Electrons as charge carriers in CsO8P2Sb (P-3) was studied in r2SCAN with spin–orbit coupling, where its Seebeck coefficient α for a doping density of 1e+18/cm³ at 600 K equals -601 μV/K, its Seebeck coefficient α for a doping density of 1e+19/cm³ at 600 K equals -403 μV/K, its Seebeck coefficient α for a doping density of 1e+20/cm³ at 600 K equals -213 μV/K and its Seebeck coefficient α for a doping density of 1e+21/cm³ at 600 K equals -52 μV/K.

Within HSE06 with spin–orbit coupling, electrons as charge carriers in P2S6Sn (R3) is found to have a Seebeck coefficient α for a doping density of 1e+18/cm³ at 600 K of -568 μV/K, a Seebeck coefficient α for a doping density of 1e+19/cm³ at 600 K of -375 μV/K, a Seebeck coefficient α for a doping density of 1e+20/cm³ at 600 K of -217 μV/K and a Seebeck coefficient α for a doping density of 1e+21/cm³ at 600 K of -107 μV/K.

Within r2SCAN with spin–orbit coupling, electrons as charge carriers in Ag3As2O8Sc (C2/m) is found to have a Seebeck coefficient α for a doping density of 1e+18/cm³ at 600 K of -464 μV/K, a Seebeck coefficient α for a doping density of 1e+19/cm³ at 600 K of -270 μV/K and a Seebeck coefficient α for a doping density of 1e+20/cm³ at 600 K of -104 μV/K.

Within HSE06 with spin–orbit coupling, electrons as charge carriers in Ag3F3O3Se (R3) is found to have a Seebeck coefficient α for a doping density of 1e+18/cm³ at 600 K of -464 μV/K, a Seebeck coefficient α for a doping density of 1e+19/cm³ at 600 K of -270 μV/K and a Seebeck coefficient α for a doping density of 1e+20/cm³ at 600 K of -110 μV/K.

Electrons as charge carriers in Dion–Jacobson LaNb2O7Rb (Imma) was studied in r2SCAN with spin–orbit coupling, where its Seebeck coefficient α for a doping density of 1e+18/cm³ at 600 K equals -609 μV/K, its Seebeck coefficient α for a doping density of 1e+19/cm³ at 600 K equals -411 μV/K, its Seebeck coefficient α for a doping density of 1e+20/cm³ at 600 K equals -213 μV/K and its Seebeck coefficient α for a doping density of 1e+21/cm³ at 600 K equals -45 μV/K.

Positive charge carriers (holes) in CuO4V (Imma) was studied in r2SCAN with spin–orbit coupling (remark: The undoped crystal's own electrons and holes change the coefficient by 10 μV/K or more up to 10¹⁹ per cm³ at 600 K and up to 10²⁰ at 900 K, and the second set's often at heavier doping and lower temperature too. Those values hang on the gap, and on giving electrons and holes the same relaxation time. r2SCAN usually makes a gap too narrow. HSE06 gives these bands a gap of 1.88 eV), where its Seebeck coefficient α for a doping density of 1e+18/cm³ at 600 K equals 119 μV/K, its Seebeck coefficient α for a doping density of 1e+19/cm³ at 600 K equals 279 μV/K, its Seebeck coefficient α for a doping density of 1e+20/cm³ at 600 K equals 334 μV/K and its Seebeck coefficient α for a doping density of 1e+21/cm³ at 600 K equals 154 μV/K.

Within r2SCAN with spin–orbit coupling, electrons in TlDyTe2 (R-3m) (remark: The undoped crystal's own electrons and holes change the coefficient by 10 μV/K or more up to 10¹⁸ per cm³ at 600 K and up to 10¹⁹ at 900 K, and the second set's often at heavier doping and lower temperature too. Those values hang on the gap, and on giving electrons and holes the same relaxation time. r2SCAN usually makes a gap too narrow. In the DFT code and without spin-orbit coupling, HSE06 gives these bands a gap of 0.95 eV) is found to have a Seebeck coefficient α for a doping density of 1e+18/cm³ at 600 K of -658 μV/K, a Seebeck coefficient α for a doping density of 1e+19/cm³ at 600 K of -490 μV/K, a Seebeck coefficient α for a doping density of 1e+20/cm³ at 600 K of -293 μV/K and a Seebeck coefficient α for a doping density of 1e+21/cm³ at 600 K of -103 μV/K.

Within r2SCAN with spin–orbit coupling, electrons as charge carriers in novgorodovaite (Ca2(C2O4)Cl2·2H2O) is found to have a Seebeck coefficient α for a doping density of 1e+18/cm³ at 600 K of -752 μV/K, a Seebeck coefficient α for a doping density of 1e+19/cm³ at 600 K of -553 μV/K, a Seebeck coefficient α for a doping density of 1e+20/cm³ at 600 K of -355 μV/K and a Seebeck coefficient α for a doping density of 1e+21/cm³ at 600 K of -156 μV/K.